Calculated properties

With PBEsol, we obtain for Ag2Sb2MnS6 [C2/m] a net moment of 0.30 μB/atom.
Calculations on MgAl2Te4 [Ama2] with r2SCAN yield a mean electron mass of 0.22 m_e.
With PBEsol, we obtain for SnHg4S5 [P3m1] a volume of 26.6 Å³/atom.
With PET-OMat-S (machine-learned potential), we obtain for Cs3Rb2CuSbP [R3m] an elastic constant C44 of 6.59 GPa, a Poisson's ratio (Hill average) of 0.247, a longitudinal speed of sound in a polycrystal of 2.527 km/s, a transverse speed of sound in a polycrystal of 1.465 km/s and an elastic Debye temperature of 141.6 K.
Calculations on La5SbBi4 [I4/m] (uniaxially strained by -1% along [001]) with r2SCAN yield a density of states within about 0.2 eV of the Fermi level of 0.076 states/eV per atom, an energy relative to the unstrained cell of 1.468 meV/atom and a uniaxial stress, positive in tension of -1.280 GPa.
Calculations on UIr2Ge2 [I4/mmm] (+2% biaxial strain parallel to (001)) with PBEsol (remark: not the ground state) yield a strain normal to the (001) plane of -1.577 %.
With PBEsol, we obtain for Pt2NbGe2 [I4/mmm] a volume of 16.4 Å³/atom.
Calculations on VMn2Ge [P4/mmm] (+2.4% biaxial strain in (100), no Poisson relaxation) with PBEsol yield a calculated band gap of 0.00 eV.
With PBEsol, we obtain for Ca4CdSn2 [R-3m] a density of states within about 0.2 eV of the Fermi level of 0.216 states/eV per atom.
With vdW-DF2, we obtain for rhombohedral LaAlO3 [R-3c] (shear strain of +4.5% between the [0001] and [11-20] directions) a mean electron mass of 0.71 m_e.
Calculations on NaAlSiO4 [I-4] (I-4 order with 100% unlike pairs) with HSE06 yield a calculated band gap of 6.71 eV.
With LDA, we obtain for K2NiF4-type Sr2VO4 a density of states within about 0.2 eV of the Fermi level of 0.339 states/eV per atom, a spin polarisation near the Fermi level of 79.58 % and a largest spin moment on one atom of 0.677 μB.
Calculations on BaLaAlO4 [Imma] with r2SCAN yield a hole mass (harmonic mean over directions) of 1.620 m_e.
With MACE-MPA-0 (machine-learned potential), we obtain for Ti3Ru3C4 [P3m1] (remark: doubtful: it relaxed to a cell whose proportions differ from the given one's by over 8%) a lowest optical phonon at the zone centre (negative if imaginary) of -97.85 cm⁻¹.
With r2SCAN, we obtain for SrAgO2 [P4/mmm] an elastic constant C13 of 28.82 GPa, an elastic constant C33 of 142.0 GPa, an elastic constant C44 of 27.78 GPa, a Poisson's ratio (Hill average) of 0.283, a longitudinal speed of sound in a polycrystal of 5.276 km/s and a transverse speed of sound in a polycrystal of 2.901 km/s.
With PET-MAD-S 1.6 (machine-learned potential), we obtain for Hf3MoC4 [I4/mmm] an energy of formation of -0.82 eV/atom.
Experimentally, PbSnS3 (orthorhombic, Pnma) has a band gap of 1.05 eV. With HSE12+SOC, we obtain for PbSnS3 [Cmcm] a calculated smallest direct gap of 2.009 eV and a hole mass (harmonic mean over directions) of 0.606 m_e.
Calculations on V4AgAuS8 [Cm] with rev-vdW-DF2 yield a density of states within about 0.4 eV of the Fermi level of 0.597 states/eV per atom.
Calculations on Pd5Sn2 [P4/mmm] with PBEsol yield an elastic constant C33 of 201.9 GPa, an elastic constant C44 of 82.84 GPa, a Poisson's ratio (Hill average) of 0.339, a longitudinal speed of sound in a polycrystal of 4.667 km/s, a transverse speed of sound in a polycrystal of 2.304 km/s and an elastic Debye temperature of 299.7 K.
Calculations on MgTeMoO6 [P2_12_12] (+3% biaxial strain in (001), no Poisson relaxation) with HSE06 yield a calculated band gap of 4.29 eV.
Calculations on Y5HfZn6 [Immm] with r2SCAN+D3(BJ) yield a calculated band gap of 0.00 eV.
With PBEsol, we obtain for HfTiAl [P6_3/mmc] a density of states within about 0.2 eV of the Fermi level of 1.110 states/eV per atom, a shear modulus (Hill average) of 57.15 GPa, a Young's modulus (Hill average) of 147.9 GPa, an elastic constant C11 of 200.5 GPa, an elastic constant C12 of 117.5 GPa and an elastic constant C13 of 48.87 GPa.
With HSE06, we obtain for BaGa2GeO6 [R-3] (R-3 order with 33% unlike pairs) a calculated band gap of 2.52 eV.
With PBEsol, we obtain for Hf5Ru [P4/mmm] a calculated band gap of 0.00 eV.